Calculated properties

Q: What does ωB97M-V//r2SCAN+rVV10 with a CCSD(T) cluster correction give for the etch step (*O)2Si(OH)2 + HF(g) + HF(g) → (*O)2SiF(OH) + HF(g) + H2O(g) (HF replacing OH, with a second HF as the proton's relay) on α-quartz SiO2(0001) with 9.7 geminal silanols per nm² (1.44 nm² cell) (remark: not checked against measurements)?
A: The co-adsorption energy of both molecules before reaction (negative if bound) is -0.79 eV, the reaction energy (from the separated reactants to the separated products) is -0.10 eV, the reaction energy (from the separated reactants to the adsorbed products, before desorption) is -1.13 eV and the desorption energy of both gaseous products is 1.03 eV.